First-principles data

| Crystal | Space group | Functional | Remark | ΔE_f [eV per atom] |
|---|---|---|---|---|
| Ca4InBi | P4mm | WC | doubtful: it includes the strain energy of another functional's geometry | -0.55 |
| Ge2Al2O5 | P-3m1 | rSCAN | doubtful: it includes the strain energy of another functional's geometry | -1.82 |